DFT results

AlGaN₂ [P3m1] by PBE -> electron band mass 0.24 m₀